- BaYbI4 (P2/m, monoclinic): r2SCAN+rVV10 shifted to the HSE06 gap refractive index at 589 nm normal to the bc plane 1.86, refractive index at 589 nm for light polarized along b 1.93, refractive index nc at 589 nm 1.95
- Mg3Au4Ga2 (C2/m, monoclinic): r2SCAN total DOS at the Fermi energy calculated with SOC 0.27 per eV per atom
- NiRu3Ga4 (Pmmm, orthorhombic): r2SCAN unscreened Drude plasma energy 5.07 eV, lowest unscreened intraband plasma energy over electric-field directions 4.62 eV, first (lowest) plasmon energy 19.81 eV, solar absorptance of an opaque sample 45 %, luminous transmittance of a 10 nm thick film 29 %, spectral width of the indefinite-permittivity range 0.00 eV
- Cr6CN2 (P-31m): r2SCAN average QTAIM atomic volume of Cr 10.7 Å^3, average QTAIM atomic volume of C 10.6 Å^3, average QTAIM atomic volume of N 9.3 Å^3
- Zr2RhIn (P4/mmm, tetragonal): r2SCAN average QTAIM atomic volume of Zr 15.9 Å^3, average QTAIM atomic volume of Rh 21.8 Å^3, average QTAIM atomic volume of In 25.8 Å^3
- VNi6Zn3 (P2_1/m, monoclinic): r2SCAN heat of formation -0.20 eV per atom
- Cs2KNa2ReO6 (C2/m): r2SCAN electric field gradient Vzz at Re 3.96 ×10²¹ V/m², η of the EFG at Re 0.54, absolute value of the nuclear quadrupole coupling constant of rhenium 186 MHz, highest nuclear quadrupole resonance frequency of rhenium 53.1 MHz
- YBeF5 (C2/c, monoclinic): r2SCAN + SOC valence-band spin splitting 0.00 meV, VB spin-splitting coefficient α 0.00 eV Å, CB spin splitting 0.00 meV, CB spin-splitting coefficient α 0.00 eV Å
- Y8BTe4Se3 (R-3m): r2SCAN+rVV10 Y 4d orbital occupancy per atom 2.1, EF-referenced center of mass of the occupied Y 4d partial DOS -3.26 eV, B 2p orbital occupancy per atom 2.7, EF-referenced center of mass of the occupied B 2p partial DOS -1.61 eV, Te 5s orbital occupancy per atom 1.6, EF-referenced center of mass of the occupied Te 5s partial DOS -12.43 eV
- C12H15NO2 (P2_1, monoclinic): HSE06 computed Eg 5.28 eV
- YZr3 (Cmcm): r2SCAN plasma energy ħω_p 2.98 eV, rms band velocity at the Fermi level 3.76 ×10⁵ m/s, ρ·λ 23.1 ×10⁻¹⁶ Ω m², minimum plasma frequency 2.21 eV, ħω_p (max) 3.38 eV, resistivity × MFP along the best axis 18.4 ×10⁻¹⁶ Ω m²
- BaSr2AlO4F (I4/mcm, tetragonal): r2SCAN computed logarithmic volume derivative of the minimum direct bandgap -2.96 eV, B 99.2 GPa
- Ca3BiRu4O14 (R-3m, rhombohedral): r2SCAN effective mass of holes in the a–b plane 0.55 m_e, hole eff. mass (c direction) 46 m_e
- ZnIn2Ga (P4/mmm, tetragonal): r2SCAN plasma energy ħω_p 10.08 eV, rms band velocity at the Fermi level 14.6 ×10⁵ m/s, ρ·λ 7.37 ×10⁻¹⁶ Ω m², minimum plasma frequency 9.67 eV, ħω_p (max) 10.28 eV, resistivity × MFP along the best axis 7.24 ×10⁻¹⁶ Ω m²
- Rb2SbF5 (Cmcm, orthorhombic): r2SCAN C11 52.7 GPa, C12 12.7 GPa, C13 26.5 GPa, C22 27.0 GPa, C23 13.6 GPa, C33 51.7 GPa
- CsH4F5 (I41/a): r2SCAN conduction-band effective mass 0.60 m_e
- Au7Ga2 (P-62m, hexagonal): r2SCAN resistivity–mean free path product along the worst axis 19.9 ×10⁻¹⁶ Ω m²
- PdAuZn4 (C2/m, monoclinic): r2SCAN ⟨q_Bader⟩(Pd) -0.58 e, ⟨q_Bader⟩(Au) -0.79 e, ⟨q_Bader⟩(Zn) 0.34 e
- Ti2Zn (Cmcm, orthorhombic): r2SCAN Ti 3d orbital occupancy per atom 3.1, EF-referenced center of mass of the occupied Ti 3d partial DOS -1.23 eV, Zn 3d orbital occupancy per atom 9.9, EF-referenced center of mass of the occupied Zn 3d partial DOS -7.18 eV
- Cs2KTlBr6 (Fm-3m, cubic): HSE06 computed min. direct gap 2.60 eV, computed band-gap energy (incl. SOC) 2.50 eV, computed minimum direct band gap with spin-orbit coupling 2.50 eV
- AgCuCdSiS4 (I-4, tetragonal): r2SCAN + SOC valence-band spin splitting 1 meV, VB spin-splitting coefficient α 0.09 eV Å, CB spin splitting 0.00 meV
- Sr2PtAgN (P4/mmm): r2SCAN rigidity modulus 34.1 GPa, modulus of elasticity 87.7 GPa, ν 0.29, D_calc 7.23 g cm⁻³, B 60.9 GPa, universal anisotropy index A^U 1.5
- C11H19NO4 (P1): r2SCAN+rVV10 C45 2.7 GPa, C46 0.0 GPa, C56 -1.8 GPa
- Sr2GdTaO6 (C2/m, monoclinic): r2SCAN heat of formation -3.41 eV per atom
- Y3TeO7 (Cmcm, orthorhombic): r2SCAN interband ε2 at 0.5 eV 0.03, interband ε2 at 0.75 eV 0.02, interband ε2 at 1 eV 0.01, interband ε2 at 1.25 eV 0.00, interband ε2 at 1.5 eV 0.00, interband ε2 at 2 eV 0.00
- Li5Au5Ge2 (R-3m, rhombohedral): r2SCAN total DOS at the Fermi energy calculated with SOC 0.28 per eV per atom
- Sr3Fe2O8 (R-3m, rhombohedral): r2SCAN+U E(VB) − E(VB−1) in the spin channel of the valence-band maximum 0.90 eV
- RuRhPdPt (P4mm, tetragonal): r2SCAN electric field gradient Vzz at Ru -1.67 ×10²¹ V/m², η of the EFG at Ru 0.00, absolute value of the nuclear quadrupole coupling constant of ruthenium 18.6 MHz, highest nuclear quadrupole resonance frequency of ruthenium 5.59 MHz, electric field gradient Vzz at Rh -1.04 ×10²¹ V/m², η of the EFG at Rh 0.00
- Bi2AsP (R3m, rhombohedral): r2SCAN+rVV10 Bi 6s partial density of states at the Fermi level per eV per Bi atom 0.021, Bi 6p partial density of states at the Fermi level per eV per Bi atom 0.056, As 4s partial density of states at the Fermi level per eV per As atom 0.015, As 4p partial density of states at the Fermi level per eV per As atom 0.099, P 3p partial density of states at the Fermi level per eV per P atom 0.12
- SrSe3 (P-421m): r2SCAN+rVV10 shortest Se–Se distance 2.39 angstrom, distance between the nearest strontium and selenium atoms 3.24 angstrom
- C11H15N3O6 (P-1): r2SCAN+rVV10 distance between the nearest hydrogen and oxygen atoms 0.97 angstrom, distance between the nearest carbon and hydrogen atoms 1.08 angstrom, distance between the nearest carbon and oxygen atoms 1.21 angstrom, distance between the nearest oxygen and nitrogen atoms 1.23 angstrom, distance between the nearest carbon and nitrogen atoms 1.32 angstrom, shortest C–C distance 1.37 angstrom
- YAu3Ga3 (P2_1/m, monoclinic): r2SCAN rigidity modulus 28.3 GPa, modulus of elasticity 77.8 GPa, ν 0.38, D_calc 11.2 g cm⁻³, B 103 GPa, universal anisotropy index A^U 0.80